Calculations on a neutral vacant Ge site (site 3 of 3) in Ge3Si5 (Pmm2) (32-atom cell, Ge-rich) with vdW-DF-C09 (remark: doubtful: it includes the strain energy of another functional's geometry) yield a formation energy of 2.93 eV.

Calculations on neutral Mo on the S site in MoSSe (P-6m2) (under +2% of biaxial strain in the (0001) plane, 24-atom cell, from the pure elements) with rev-vdW-DF2 yield a formation energy of 5.25 eV.

With DFT-LDA, we obtain for neutral Cd on the Sn site in Sr2PbO4-type SnCd2O4 (28-atom cell, from the pure elements) (remark: doubtful: it includes the strain energy of another functional's geometry) a formation energy of 4.76 eV.

With rSCAN, we obtain for a neutral Li vacancy (site 3 of 6) in Li11Mg (P-6m2) (48-atom cell, Li-rich) (remark: doubtful: it includes the strain energy of another functional's geometry) a formation energy of 0.60 eV.

Calculations on a neutral vacant S site in MoWS2Se2 (P-6m2) (under -1.5% of biaxial strain in the (0001) plane (on the ordered crystal's own axes), 24-atom cell, from the pure elements) with PBE+D3(BJ) yield a formation energy of 3.50 eV.

With DFT (PBEsol), we obtain for a neutral vacant Nb site in NbVO4 (P21) (36-atom cell, from the pure elements) (remark: doubtful) a formation energy of 4.03 eV.

With WC, we obtain for a neutral vacant Cd site (next to 2 S and 2 Se) in Cd3S2Se (Imm2) (30-atom cell, from the pure elements) (remark: doubtful: it includes the strain energy of another functional's geometry) a formation energy of 3.47 eV.

With r²SCAN+rVV10, we obtain for a neutral O vacancy in β-cristobalite SiO2 (I-42d) (24-atom cell, O-rich) (remark: doubtful: it includes the strain energy of another functional's geometry) a formation energy of 5.62 eV.

With DFT (PBEsol), we obtain for a neutral vacant N site in TiZrN2 (R-3m) (28-atom cell, from the pure elements) a formation energy of 3.06 eV.

With MACE-MPA-0 (machine-learned potential), we obtain for neutral Al on the In site (site 3 of 3) in Al2In3ScN6 (P3m1) (36-atom cell, from the pure elements) a formation energy of -3.29 eV.

With PET-OMat-S (machine-learned potential), we obtain for a neutral Li interstitial in InSc3YN5 (Cm) (30-atom cell, from the pure elements) a formation energy of 1.94 eV.

With PBE+D3(BJ), we obtain for a neutral vacant Bi site (next to 6 Se) in laitakarite (Bi4Se3) (28-atom cell, Se-rich) (remark: doubtful) a formation energy of 1.08 eV.

With BLYP, we obtain for a neutral S vacancy (site 1 of 2) in a sheet of Zr2S2SeTe (36-atom cell, from the pure elements) (remark: doubtful: it includes the strain energy of another functional's geometry) a formation energy of 3.27 eV.

Calculations on a neutral Ga-on-In antisite in InGaAl2N4 (P-42m) (32-atom cell, from the pure elements) with DFT-LDA yield a formation energy of -1.44 eV.

With DFT (PBE), we obtain for a neutral vacant W site (site 3 of 4) in W4Se7Te (P3m1) (36-atom cell, from the pure elements) (remark: doubtful: it includes the strain energy of another functional's geometry) a formation energy of 2.86 eV.

With PET-MAD-S 1.6 (machine-learned potential), we obtain for a neutral Cu interstitial in chalcopyrite CuInSe2 (I-42d) (32-atom cell, from the pure elements) a formation energy of 1.38 eV.